When rhombohedral ordered AlAs0.5Sb0.5(11-20) surface (R3m) (film 14.6 angstroms in thickness) is calculated with WC, the calculated bandgap is 0.4 eV.
We ran GGA-PBEsol on monoclinic ScCu2InO4(010) surface (C2/m) (film 8.1 angstroms in thickness) and found that its calculated bandgap is 0.8 eV.
When YScTa2O8 (C2) is calculated with HSE, the calculated bandgap is 5.4 eV.
We ran PBE+D3(BJ) on trigonal ordered Hg0.25Zn0.75S(11-20) surface (P3m1) (film 7.7 angstroms in thickness) and found that its calculated bandgap is 1.9 eV.
When rhombohedral lithium niobate(11-20) surface (R3c) (film 10.3 angstroms in thickness) is calculated with PBE0@PBE, the calculated bandgap is 5.8 eV. When bulk LiNbO3 (trigonal, R3c) is measured, the band gap is 4.2 eV (single crystal).
When orthorhombic PtGa4(110) surface (Ccce) (film 7.6 angstroms in thickness) is calculated with r²SCAN, the calculated bandgap is 0.0 eV.
When orthorhombic ordered Hf0.25Zr0.5Ti0.25O2 (C222) is calculated with GW (G₀W₀@PBE), the calculated bandgap is 4.8 eV.
When orthorhombic TiNb2Co9 (Cmmm) is calculated with GGA-PBE, the calculated bandgap is 0.0 eV.
When orthorhombic TiNbO4(010) surface (Cmmm) (film 13.5 angstroms in thickness) is calculated with GGA-PBE, the calculated bandgap is 0.0 eV.
We ran GGA-PBEsol on monoclinic ordered ScIn0.5Ga0.5Si2O7 (C2) and found that its calculated bandgap is 3.9 eV.
When trigonal ordered In0.5Ga0.5P(11-20) surface (P3m1) (film 8.0 angstroms in thickness) is calculated with GGA-PBEsol, the calculated bandgap is 1.6 eV. Experimentally, In0.5Ga0.5P (phase not stated) has a band gap of 1.83 eV (p-type layer in tandem cell).
When the (100) surface of Ga4AlAs5 (I-4) (18.0 Å film) is calculated with HSE06@PBE, the calculated bandgap is 1.5 eV. Experiment gives Al0.2Ga0.8As (alloy, F-43m) a band gap of 1.76 eV (film, low temperature, -400 mV bias, photocurrent onset).
We ran r2SCAN+rVV10 on monoclinic In2GaAsP2 (Cc) and found that its calculated bandgap is 1.0 eV.
We ran HSE03 on triclinic ordered Hf0.5Zr0.25Ti0.25O2 (P1) and found that its calculated bandgap is 4.6 eV.
We ran HSE on an ultrathin sheet of ScBiSb2Se2Te4 and found that its calculated bandgap is 1.3 eV.
When orthorhombic ordered Mg0.25Cd0.25Zn0.5O (Amm2) is calculated with LDA, the calculated bandgap is 0.6 eV.